Simulation summary

Crystal  Symmetry  Case  expt.  Functional  Remark  Result
monoclinic CdSbP  C2, #5  -  -  r2SCAN + SOC  The undoped crystal's own electrons and holes change the coefficient by 10 μV/K or more up to 10¹⁸ per cm³ at 600 K and up to 10¹⁹ at 900 K, and the second set's often at heavier doping and lower temperature too. Those values hang on the gap, and on giving electrons and holes the same relaxation time. r2SCAN usually makes a gap too narrow. HSE06 gives these bands a gap of 0.69 eV  undoped conductivity over relaxation time (third, 300 K) 5.5e-05 ×10¹⁸ per Ω m s; undoped conductivity over relaxation time (third, 600 K) 0.019 ×10¹⁸ per Ω m s; undoped conductivity over relaxation time (third, 900 K) 0.21 ×10¹⁸ per Ω m s
tetragonal Ga₂GeS  I4̄2d, #122  mobile electrons  -  r2SCAN + SOC  -  Seebeck coefficient at 300 K (doping 1e+18 per cm³) -192 μV/K; Seebeck coefficient at 300 K (doping 1e+19 per cm³) -62 μV/K; Seebeck coefficient at 300 K (doping 1e+20 per cm³) -77 μV/K
CsAuO  I4/mmm  at 300 K  -  r2SCAN+rVV10  -  lattice thermal conductivity 1.5 W/(m K); isotopically pure lattice thermal conductivity 1.5 W/(m K); lattice thermal conductivity in 100 nm grains 1.2 W/(m K); lattice thermal diffusivity 1.1 mm²/s; isochoric heat capacity 1.42 MJ/(m³ K); heat capacity weighted anharmonic linewidth percent of frequency 2.5
GaIrS3  P21/m  at 300 K  -  r2SCAN+rVV10  -  median free path (heat carriers) 110 nm; median speed (heat carriers) 2.5 km/s; median lifetime (heat carriers) 37 ps
Bi6MnSe10  R-3m  at 300 K  -  r2SCAN+rVV10  -  frequency below which heat is carried in 100 nm grains (50%) 40 cm-1; frequency below which heat is carried in 100 nm grains (90%) 123 cm-1
hexagonal ordered Ba₀.₅Ca₀.₅As  P6̄m2, #187  holes  -  HSE06 + SOC  -  Seebeck coefficient at 600 K (doping 1e+18 per cm³) 234 μV/K; Seebeck coefficient at 600 K (doping 1e+19 per cm³) 336 μV/K; Seebeck coefficient at 600 K (doping 1e+20 per cm³) 168 μV/K; Seebeck coefficient at 600 K (doping 1e+21 per cm³) 73 μV/K
tetragonal ordered CaMgGe₀.₅Si₀.₅  P4mm, #99  holes  -  r2SCAN + SOC  The undoped crystal's own electrons and holes change the coefficient by 10 μV/K or more up to 10¹⁸ per cm³ at 300 K, up to 10¹⁹ at 600 K and up to 10²⁰ at 900 K, and the second set's often at heavier doping and lower temperature too. Those values hang on the gap, and on giving electrons and holes the same relaxation time. r2SCAN usually makes a gap too narrow. HSE06 gives these bands a gap of 0.45 eV  Seebeck coefficient at 900 K (doping 1e+18 per cm³) 51 μV/K; Seebeck coefficient at 900 K (doping 1e+19 per cm³) 84 μV/K; Seebeck coefficient at 900 K (doping 1e+20 per cm³) 218 μV/K; Seebeck coefficient at 900 K (doping 1e+21 per cm³) 93 μV/K
tetragonal ordered PbZr₀.₅Ti₀.₅O₃  P4mm, #99  -  PbZr0.5Ti0.5O3 (alloy): spontaneous polarisation = 35.7 μC/cm² (film, on platinum, annealed at 700 C)  r2SCAN  -  spontaneous polarisation 91.7 μC/cm²; switching barrier upper bound 49.5 meV/atom; polar well depth upper bound 49.5 meV/atom; ideal switching field upper bound 9.7 MV/cm; non-polar reference's energy above the crystal 49.5 meV/atom
monoclinic sodium yttrium oxide NaYO₂  C2/c, #15  at 600 K  -  r2SCAN  -  median free path (heat carriers) 16 nm; median speed (heat carriers) 3.6 km/s; median lifetime (heat carriers) 4.3 ps
trigonal ordered Ba₁.₅Ca₀.₅CoO₄  P3̄m1, #164  -  -  r2SCAN+U  has imaginary modes; without LO-TO splitting  highest zone-center phonon 777 cm⁻¹
tetragonal ordered BeSn₀.₅Ge₀.₅As₂  I4̄, #82  at 600 K  -  r2SCAN  -  frequency below which heat is carried (50%) 53 cm-1; frequency below which heat is carried (90%) 126 cm-1
triclinic KSn(SO₄)F  P1̄, #2  -  -  r2SCAN  -  vibrational free energy (50 K) 71 meV/atom; vibrational free energy (100 K) 67 meV/atom; vibrational free energy (200 K) 52 meV/atom; vibrational free energy (298 K) 29 meV/atom; vibrational free energy (600 K) -77 meV/atom; vibrational free energy (1000 K) -270 meV/atom